Calculated properties

According to PBEsol, the NiFe (001) surface [Pmma] (8.6 Å film) has a density of electronic states g(E) within roughly 0.2 eV on either side of the Fermi level of 0.779 states/eV per atom, a spin polarization near the Fermi level of -53.71 % and a largest atomic spin magnetic moment of 2.783 Bohr magnetons. According to PBEsol, the RuNi (110) surface [P4/mmm] (7.3 Å film) has a density of electronic states g(E) within roughly 0.2 eV on either side of the Fermi level of 1.702 states/eV per atom. According to PBEsol, CoAgAl₂ [P4/mmm] has a density of electronic states g(E) within roughly 0.2 eV on either side of the Fermi level of 0.345 states/eV per atom, a Fermi-surface average of vF of 6.185 10⁵ m/s, a spin polarization near the Fermi level of 3.67 % and a largest atomic spin magnetic moment of 0.524 Bohr magnetons. At the PBE level, the ordered W₀.₂₅Mo₀.₇₅ (0001) surface [R3̄m] (3.7 Å film) shows a density of electronic states g(E) within roughly 0.2 eV on either side of the Fermi level of 1.454 states/eV per atom. At the PBEsol level, the TiP-type hafnium phosphide (112̄0) surface (3.6 Å film) shows a density of electronic states g(E) within roughly 0.2 eV on either side of the Fermi level of 0.427 states/eV per atom. At the PBE level, the WSiC₂ (112̄0) surface [P3m1] (4.6 Å film) shows a density of electronic states g(E) within roughly 0.2 eV on either side of the Fermi level of 0.421 states/eV per atom. According to PBE, the (101̄0) facet of MnSe (manganese selenide) [P6₃/mmc] (6.5 Å film) (remark: not the ground state) has a density of electronic states g(E) within roughly 0.2 eV on either side of the Fermi level of 0.547 states/eV per atom, a spin polarization near the Fermi level of 17.64 % and a largest atomic spin magnetic moment of 4.200 Bohr magnetons. At the PBEsol level, Ru (ruthenium) shows a density of electronic states g(E) within roughly 0.2 eV on either side of the Fermi level of 0.808 states/eV per atom and a Fermi-surface average of vF of 6.691 10⁵ m/s.